First-principles data

Compound	Space group	Case	Theory	Remark	Result
KGaSe2	C2/c	+2.4% equibiaxial strain in (001)	r2SCAN meta-GGA	-	strain energy per atom 2.617 meV/atom; mean biaxial stress (tension positive) 0.538 GPa
Ga2AlBN4	P-42m	+0.75% equibiaxial strain in (001)	MS2	-	strain energy per atom 1.118 meV/atom; mean biaxial stress (tension positive) 2.564 GPa
Cs2Ac2SeS3	Pm	uniaxial strain ∥ [100]: +1.6%, transverse dimensions constant	DFT (PBEsol)	-	strain energy per atom 1.815 meV/atom; stress along the uniaxial loading direction (positive for tension) 1.039 GPa
ScGaN2	R-3m	uniaxial strain ∥ [11-20]: +2.4%, transverse dimensions constant	r2SCAN meta-GGA	-	strain energy per atom 7.583 meV/atom; stress along the uniaxial loading direction (positive for tension) 9.802 GPa
Cu2ZnSiSSe3	Cm	+1.6% biaxial strain in the (001) plane	r2SCAN+D3(BJ)	-	strain energy per atom 2.861 meV/atom; mean biaxial stress (tension positive) 1.421 GPa
Cs2KRbAu4Se4	Imm2	+2% strain applied along the [100] axis	MACE-MPA-0 (machine-learned potential)	doubtful: it relaxed to a cell whose proportions differ from the given one's by over 8%	strain energy per atom 1.526 meV/atom; stress along the uniaxial loading direction (positive for tension) 0.618 GPa
Al3NAs2	I-4m2	+3% biaxial strain in the (001) plane	r2SCAN meta-GGA	-	strain energy per atom 15.07 meV/atom; mean biaxial stress (tension positive) 4.486 GPa
YVO4	I41/amd	+3% shear strain between [001] and [100]	r2SCAN+D3(BJ)	-	strain energy per atom 1.840 meV/atom; stress in shear 1.488 GPa
HgP2	Pna21	-0.75% uniaxial strain along [001]	optB88-vdW	-	strain energy per atom 0.229 meV/atom; stress along the uniaxial loading direction (positive for tension) -0.421 GPa
zinc-blende carborundum	-	+1.5% shear deformation between [110] and [001]	DFT (PBEsol)	-	strain energy per atom 1.770 meV/atom; stress in shear 3.656 GPa
YSc2AlN4	R-3m	-0.8% equibiaxial strain in (10-10)	DFT (PBEsol)	-	strain energy per atom 1.963 meV/atom; mean biaxial stress (tension positive) -3.553 GPa
In3AlAs4	R3m	+1.6% strain applied along the [11-20] axis	r2SCAN+D4	-	strain energy per atom 1.784 meV/atom; stress along the uniaxial loading direction (positive for tension) 1.327 GPa